According to r2SCAN with semicore states, an In atom (bonded to 6 O at 2.08 to 2.60 Å) in amorphous indium-gallium oxide (3:1 In:Ga) (undefected host, quenched structure no. 5) (remark: such values missed their lab check, which had only other elements; a learned potential made the glass) has a quadrupole coupling C_Q of ¹¹⁵In of -236 MHz.

According to r2SCAN, an In atom (bonded to 5 O; 3.60 Å from the defect) at interstitial H (charge -1; as a hydroxyl; nearest metals Zn at 2.5 Å, In at 2.6 Å, In at 2.9 Å, In at 2.9 Å and In at 3.0 Å) in amorphous indium-zinc oxide (5:1 In:Zn) (remark: such values missed their lab check, which had only other elements; a learned potential made the glass; it may ionize in a larger cell; metals trap two of the electrons, and in HSE06 such forms are almost never as stable as charge +1) has a quadrupole coupling C_Q of ¹¹⁵In of 71 MHz and a field-gradient asymmetry η of 0.47.

At the r2SCAN with semicore states level, an In atom (bonded to 5 O at 2.09 to 2.28 Å) in amorphous indium-zinc oxide (1:3 In:Zn) (undefected host, quenched structure no. 5) (remark: such values missed their lab check, which had only other elements; a learned potential made the glass) shows a quadrupole coupling C_Q of ¹¹⁵In of 195 MHz.

At the HSE06 on r2SCAN geometries level, an In atom (bonded to 6 O; 2.93 Å from the defect) at an O vacancy holding two H (charge 0; as two H on metals; the missing O was bonded to 2 In and 1 Ga; nearest metals In at 1.8 Å, Ga at 2.0 Å, In at 2.9 Å, Zn at 3.1 Å and In at 3.3 Å) in amorphous In-Ga-Zn oxide (In:Ga:Zn = 3:1:1) (remark: such values missed their lab check, which had only other elements; a learned potential made the glass; includes a lasting rearrangement of the glass) shows a quadrupole coupling C_Q of ¹¹⁵In of 164 MHz.

According to HSE06 on r2SCAN geometries, an In atom (bonded to 5 O; 3.45 Å from the defect) at an O vacancy (charge +2; the missing O was bonded to 1 In and 2 Ga; nearest metals In at 2.3 Å, Ga at 2.3 Å, Ga at 2.4 Å, In at 2.9 Å and In at 3.4 Å) in amorphous In-Ga-Zn oxide (In:Ga:Zn = 3:2:1) (remark: such values missed their lab check, which had only other elements; a learned potential made the glass; includes a lasting rearrangement of the glass) has a quadrupole coupling C_Q of ¹¹⁵In of 232 MHz.

According to LAK on r2SCAN geometries, an In atom (bonded to 5 O; 3.51 Å from the defect) at an O vacancy holding two H (charge 0; as two H on metals; the missing O was bonded to 1 In and 2 Zn; nearest metals Zn at 2.0 Å, In at 2.1 Å, Zn at 2.3 Å, In at 3.4 Å and In at 3.4 Å) in amorphous In-Zn oxide (In:Zn = 2:1) (remark: such values missed their lab check, which had only other elements; a learned potential made the glass) has a quadrupole coupling C_Q of ¹¹⁵In of -230 MHz.

According to r2SCAN with semicore states, an In atom (bonded to 6 O at 2.08 to 2.41 Å) in amorphous indium-gallium oxide (2:1 In:Ga) (undefected host, quenched structure no. 3) (remark: such values missed their lab check, which had only other elements; a learned potential made the glass) has a quadrupole coupling C_Q of ¹¹⁵In of 359 MHz.

At the HSE06 on r2SCAN geometries level, an In atom (bonded to 5 O; 2.66 Å from the defect) at interstitial H (charge -1; as a hydroxyl; nearest metals Ga at 2.4 Å, In at 2.7 Å, In at 2.7 Å, In at 2.9 Å and In at 3.1 Å) in amorphous In-Ga-Zn oxide (In:Ga:Zn = 4:1:1) (remark: such values missed their lab check, which had only other elements; a learned potential made the glass; metals trap two of the electrons, and in HSE06 such forms are almost never as stable as charge +1; includes a lasting rearrangement of the glass) shows a quadrupole coupling C_Q of ¹¹⁵In of 394 MHz.

According to HSE06 on r2SCAN geometries, an In atom (bonded to 6 O; 3.29 Å from the defect) at an O vacancy with two H 4.3 Å away (charge 0; as two H on metals; the missing O was bonded to 4 In; the metals nearest to the vacant site are In at 2.2 Å, In at 2.7 Å, In at 2.7 Å, In at 2.9 Å and Zn at 3.0 Å) in amorphous indium-zinc oxide (1:2 In:Zn) (remark: such values missed their lab check, which had only other elements; a learned potential made the glass; includes a lasting rearrangement of the glass) has a quadrupole coupling C_Q of ¹¹⁵In of -234 MHz.

According to LAK on r2SCAN geometries, an In atom (bonded to 5 O at 2.09 to 2.16 Å) in amorphous In₂O₃ (undefected host, quenched structure no. 7) (remark: such values missed their lab check, which had only other elements; a learned potential made the glass) has a quadrupole coupling C_Q of ¹¹⁵In of 282 MHz.

According to LAK on r2SCAN geometries, an In atom (bonded to 5 O; to 6 O without the defect; 2.54 Å from the defect) at an O vacancy holding one H (charge -1; as H on metal; the missing O was bonded to 1 In, 2 Ga and 1 Zn; nearest metals Zn at 1.6 Å, Ga at 2.0 Å, Ga at 2.1 Å, In at 2.5 Å and Ga at 2.9 Å) in amorphous In-Ga-Zn oxide (In:Ga:Zn = 2:3:1) (remark: such values missed their lab check, which had only other elements; a learned potential made the glass; it may ionize in a larger cell; metals trap two of the electrons, and in HSE06 such forms are almost never as stable as charge +1) has a quadrupole coupling C_Q of ¹¹⁵In of 118 MHz.

At the HSE06 on r2SCAN geometries level, an In atom (bonded to 5 O; 3.65 Å from the defect) at interstitial H (charge +1; as a hydroxyl; nearest metals In at 2.8 Å, Zn at 2.8 Å, In at 2.9 Å, Ga at 3.4 Å and In at 3.7 Å) in In-Ga-Zn oxide (amorphous, 10:1:1 metal atomic ratio) (remark: such values missed their lab check, which had only other elements; a learned potential made the glass; includes a lasting rearrangement of the glass) shows a quadrupole coupling C_Q of ¹¹⁵In of -164 MHz.

According to LAK on r2SCAN geometries, an In atom (bonded to 5 O at 2.08 to 2.18 Å) in amorphous In-Zn oxide (In:Zn = 1:1) (defect-free, quenched sample 6) (remark: such values missed their lab check, which had only other elements; a learned potential made the glass) has a quadrupole coupling C_Q of ¹¹⁵In of 281 MHz.

According to HSE06 on r2SCAN geometries, an In atom (bonded to 5 O; 2.06 Å from the defect) at an O vacancy (charge +2; the missing O was bonded to 1 In and 2 Ga; nearest metals Ga at 2.0 Å, In at 2.1 Å, In at 2.8 Å, Ga at 3.0 Å and Ga at 3.1 Å) in amorphous InGaZnO4 (cooled at 270 K/ps) (remark: such values missed their lab check, which had only other elements; a learned potential made the glass) has a quadrupole coupling C_Q of ¹¹⁵In of 265 MHz.

According to r2SCAN with semicore states, an In atom (bonded to 6 O at 2.12 to 2.31 Å) in In-Ga-Zn oxide (amorphous, 5:1:3 metal atomic ratio) (undefected host, quenched structure no. 6) (remark: such values missed their lab check, which had only other elements; a learned potential made the glass; the sign means little, as η is near 1) has a quadrupole coupling C_Q of ¹¹⁵In of -201 MHz.

At the LAK on r2SCAN geometries level, an In atom (with a share of the trapped electrons; neighbours O at 2.06, 2.09 and 2.13 Å; nearest metal Zn at 2.76 Å; 1.78 Å from the defect) at an O vacancy (charge 0; the missing O was bonded to 1 In and 2 Zn; nearest metals Zn at 1.6 Å, Zn at 1.7 Å, In at 1.8 Å, Zn at 2.8 Å and In at 3.0 Å) in In-Ga-Zn oxide (amorphous, 1:1:4 metal atomic ratio) (remark: such values missed their lab check, which had only other elements; a learned potential made the glass; the sign means little, as η is near 1) shows a quadrupole coupling C_Q of ¹¹⁵In of -165 MHz and a field-gradient asymmetry η of 0.87.